Calculated properties

[rev-vdW-DF2] I adatom on Ru(0001) with 1.9 MeCp per nm² preadsorbed, in-plane cell area 1.59 nm² (remark: this method missed its lab check on clean surfaces): ΔE_ads (negative for stable adsorption) = -3.67 eV